Simulation summary

Task: estimate the rev-vdW-DF2 result for the decomposition of surface-bound HCOOH to surface-bound CHOH and O on Ir(111) with 7.8 coadsorbed Cl atoms per nm² (1.03 nm² cell) (remark: not checked against measurements; the layer rearranges into a higher form than its reference, and a lower one may exist; the search may have missed a lower arrangement of the layer).
Answer: reaction energy (each species adsorbed separately) 0.81 eV

Q: What does rev-vdW-DF2//r2SCAN+rVV10 give for CF2 adsorbed on fluorinated anatase TiO2(001), with 4.7 terminal F per nm² (coverage 0.78 per nm², intact) (remark: not checked against measurements; distant slab atoms move, so it may depend on the cell's size; the real surface's reconstruction is left out; at best metastable, as a reacted form is lower in r2SCAN+rVV10)?
A: The adsorption energy (negative if bound) is -1.04 eV.

Q: What does RPBE on r2SCAN geometries give for the recoil ejection of Nb from the surface of Nb(100) without adsorbates (kick along the outward normal to the Nb atom, which has 9 Nb-Nb bonds to the surface and is outermost, 0.87 nm² cell at 0 K) (remark: the same calculation in r2SCAN missed its lab check on differences between elements' cohesive energies)?
A: The frozen-atom removal energy (to take neutral Nb far away with every atom frozen) is 6.83 eV.

Task: estimate the HISS result for Y on Hf's site next to a vacancy of O in monoclinic HfO2 (space group P21/c) (on the O site with 3 Hf neighbours at a mean 2.08 Å, net spin 0 μB at charge +1 and 1 μB at charge 0, in a metastable form at charge 0) (remark: the host also self-traps holes; such barriers missed their lab check, and real ones can be far lower).
Answer: classical capture barrier from the configuration-coordinate curves (hole capture at charge 0) 2.34 eV and Marcus capture barrier (hole capture at charge 0) 1.77 eV

Q: What does G0W0@ωB97X-D3(BJ)//ωB97X-D3(BJ) give for gaseous Sn(hmds) (name: (bis(trimethylsilyl)amido)tin) (remark: not checked against measurements)?
A: The binding energy of occupied level 1 (counted from the highest, with levels of like energy grouped) is 6.2 eV, the binding energy of occupied level 2 (counted from the highest, with levels of like energy grouped) is 9.1 eV, the binding energy of occupied level 3 (counted from the highest, with levels of like energy grouped) is 9.4 eV, the binding energy of occupied level 4 (counted from the highest, with levels of like energy grouped) is 9.7 eV, the binding energy of occupied level 5 (counted from the highest, with levels of like energy grouped) is 10.7 eV and the binding energy of occupied level 6 (counted from the highest, with levels of like energy grouped) is 11.1 eV.

Task: estimate the r2SCAN ΔSCF result for a Hf atom (bonded to 6 O at 1.97 to 2.37 Å and 1 N at 2.19 Å; 2.2 Å from the defect's centre; 2.7 Å into the amorphous HfO2 from the electrode's outer plane) at an O vacancy (2.0 Å into the amorphous HfO2 from the electrode's outer plane) in a stack of amorphous HfO2 between TaN(001) electrodes with 4.8 more O per nm² (remark: atoms' shifts narrowly missed their lab check; one small model of the interface; the stack has a lower, rebuilt form; includes a wider rearrangement of the stack; atoms move off their sites; a final state screened by an electron from the metal, up to 1 eV under the poorly screened one; the oxide's binding energies are probably too high).
Answer: difference of the Hf 4f binding energy from that of gaseous HfF4 (the solid's counted from the Fermi level, and the gas's from the vacuum level) -8.63 eV

Q: What does HISS give for an O vacancy with added 2 H near the interface of Si4O5N2 on Si(001) (1.5 Å into the amorphous Si4O5N2 from interface 1) (remark: one site in one model; a metastable level in HSE06; the passivant doesn't stay bonded at the defect; its depth differs with its charge; the same calculation in HSE06 missed its lab check)?
A: The transition level above valence band of Si (+2/+1) is 1.02 eV.

Task: estimate the DFT-PBEsol result for the band of the symmetric Si-N stretch of NH bonded to two Si (mixed with the skeletal bend at Si bonded to C, N and two O; antisymmetric Si-O stretch of O bonded to C and Si; the higher in wavenumber of 2 such; one mode per cell) at the reacting site after the step N-H* + Si(nPr)(OMe)3 → N-Si(nPr)(OMe)2* + MeOH on β-Si<sub>3</sub>N<sub>4</sub>(0001) (NH<sub>2</sub>: 6.0 nm⁻², NH: 6.0 nm⁻²) (1.5 nm² cell) (remark: the product may have lower forms).
Answer: mean length of the stretching bonds 1.733 Å

Task: estimate the DFT-r2SCAN result for a N interstitial defect in titanium boride TiB<sub>2</sub> (space group P6/mmm) (most stable site, N next to 2 B, host B displaced off the lattice sites, N taken from NH3 with release of H2) (remark: not checked against measurements).
Answer: solution energy (without zero-point energy) 5.64 eV and solution energy (with zero-point energy) 5.25 eV

Task: estimate the RPBE on r2SCAN+rVV10 geometries result for a shorted capacitor of wurtzite Al0.67Sc0.33N (0001) between Mo(110) electrodes (8 cation planes thick, ordered alloy with zigzag chains of the rarer cation, bcc Mo strained to fit the film, abrupt single-domain model, with 1 N removed and 1 O added for each outermost cation at its top interface) (remark: not checked against measurements).
Answer: difference between the polarities in the two interfaces' mean electron barrier (polarized up minus down) -0.34 eV and energy difference between the polarities (polarized up minus down) -0.70 J/m²

Task: estimate the r2SCAN molecular dynamics result for one impact of a neutral 35 eV Ar atom on bare Si0.5Ge0.5(100), with buckled dimers (p(2×2)) (incident along the normal, aimed at a point 0.1 Å from the middle of the widest gap between the top atoms, on a line that passes 0.51 Å from Ge 2.9 Å below the top and 1.52 Å from Ge 4.3 Å below the top, slab at 0 K, depths below the host's highest atom, negative above it) (remark: one trajectory, not a mean).
Answer: depth of the projectile (at 33.8 fs) 1.71 Å, depth of the projectile (at 35.4 fs) 1.78 Å, depth of the projectile (at 64.6 fs) 1.71 Å, depth of the projectile (at 102.1 fs) 0.11 Å, depth of the projectile (at 123.3 fs) -1.14 Å and depth of the projectile (at 154.6 fs) -3.00 Å

Task: estimate the r2SCAN on r2SCAN+rVV10 geometries result for an N atom (bonded to 2 C and Zr) of intact adsorbed Zr(NEtMe)4 on bare cubic TaN(100), distorted (coverage 0.65 per nm²) (remark: the thin slab distorts; the surface is metastable, as it has a lower form).
Answer: Bader charge of N (ground state) -1.30 e

Task: estimate the ωB97X-D3(BJ) result for the product complex of the gas-phase ligand exchange GeH4 + Al(CH3)2Cl → GeH3Cl + AlH(CH3)2 (singlet).
Answer: entropy at 298 K and 1 bar relative to the separated reactants -133.6 J/(mol K) and total Hirshfeld charge on the first reactant's atoms 0.08 e

Task: estimate the r2SCAN+rVV10 result for the etch step *NH2 + *NH → *N + NH3(g) (NH3 forming from NH2 and a neighbouring NH; once the site has reacted with 3 HBr) on unpassivated TiN(100) surface (1.16 nm² cell) (remark: not checked against measurements; a higher saddle may lie on the way; its electronic state is in doubt; the initial surface may have a lower form; the reference surface relaxed to a lower form; the saddle covers only a later part of the step).
Answer: overall barrier (largest rise from any state to a later one, desorption included) 1.23 eV

Task: estimate the detailed balance with unit sticking on rev-vdW-DF2 result for CH<sub>2</sub>CHNCH<sub>2</sub>/NiAl(100) (Al-terminated) (remark: this method missed its lab check on binding energies).
Answer: log10 of the desorption rate constant in s⁻¹ (200 °C) -16.6, log10 of the desorption rate constant in s⁻¹ (300 °C) -10.4 and log10 of the desorption rate constant in s⁻¹ (400 °C) -6.1

Task: estimate the DFT-r2SCAN result for magnesium on the hafnium site near the interface of a-HfO<sub>2</sub> on a-InGaZn<sub>4</sub>O<sub>7</sub> (0.7 Å into the amorphous HfO2 from interface 1, at a site bonded to 5 O, Fermi level at the VBM of amorphous InGaZn4O7, against hcp Mg and hcp Hf) (remark: one site in one model; not checked against measurements).
Answer: formation energy (charge +1) 5.43 eV, formation energy (charge 0) 5.87 eV and formation energy (charge -1) 6.64 eV

Q: What does RPBE on r2SCAN geometries give for Mn incorporated on the Al sublattice in vanadium aluminum carbide V<sub>2</sub>AlC (space group P6<sub>3</sub>/mmc)?
A: The magnetic moment of Mn is 3.17 μB.

Task: estimate the rev-vdW-DF2 result for decomposition of adsorbed Ti(CH<sub>3</sub>)Cl<sub>2</sub> to adsorbed TiCl<sub>2</sub> and adsorbed CH<sub>3</sub> on Si/Ti-terminated Ti<sub>5</sub>Si<sub>3</sub>(0001) (remark: this method puts whole depositions too far uphill; the program warned about an electronic state).
Answer: reaction energy (each species adsorbed separately) -0.63 eV

Q: What does rev-vdW-DF2 give for the reaction Mo(CH2CHCH2)Cp(CO)2(g) + 7 H2(g) → Mo(s) + CH2CCH2(g) + 2 CO(g) + 5 CH4(g) (remark: this method missed its lab check, putting depositions too far uphill)?
A: The electronic reaction energy is -2.29 eV, the reaction free energy with each gas at 1 bar (200 °C) is -2.16 eV, the reaction free energy with each gas at 1 bar (300 °C) is -2.31 eV and the reaction free energy with each gas at 1 bar (400 °C) is -2.43 eV.

Q: What does r2SCAN+rVV10//rev-vdW-DF2 give for SiCl<sub>2</sub>SiCl<sub>3</sub> on the Si/Ti-terminated C54 TiSi<sub>2</sub>(131) surface (a < b < c setting) (remark: the same calculation in rev-vdW-DF2 missed its lab check; some starts fell apart, so it may be short-lived)?
A: The formation energy (against HCl(g), SiH4(g) and H2(g)) is -6.60 eV.

Q: What does DFT-HSE06 give for (O<sub>2</sub>)_i in a-InGaO (In:Ga = 3:1) (remark: a learned potential made the glass; not checked against measurements, and a related check on crystals missed)?
A: The standard deviation over sites beside voids of the transition level (0/-2) is 0.22 eV, the standard deviation over sites beside voids of the transition level (0/-1) is 0.39 eV and the standard deviation over sites beside voids of the transition level (-1/-2) is 0.20 eV.

Q: What does r2SCAN+rVV10 give for one H2O molecule in amorphous-phase GeS<sub>2</sub> (at one cell's lowest site, centred 2.37 Å from the nearest atom of the undisturbed glass, closest contact O to Ge 2.00 Å, at rest) (remark: a learned potential made the glass; bonds of the glass change)?
A: The Bader charge of the molecule is 0.02 e, the longest bond length in the molecule is 0.995 Å, the largest displacement of an atom of the glass is 0.81 Å and the strain energy of the glass is 0.71 eV.

Task: estimate the DD-r2SCAN result for an Al antisite on the As site in aluminum arsenide AlAs (net spin 1 μB at charge -1 and 0 μB at charge -2).
Answer: mass-weighted displacement ΔQ between the charge states (-1/-2) 2.50 amu^½ Å and largest displacement of an atom between the charge states (-1/-2) 0.14 Å

Q: What does DFT-r2SCAN give for an N vacancy decorated with 2 F atoms in the interfacial region of Si<sub>3</sub>N<sub>4</sub> on the polar faces of GaN (1.4 Å into the GaN from interface 1, the Ga face, (0001), of GaN against Si3N4) (remark: one site in one model; shallow levels aren't counted; the defect moves or rebonds away from this site; a charge that is stable in HSE06 wasn't tried in r2SCAN)?
A: The stable charge across the gap of GaN is 1 e.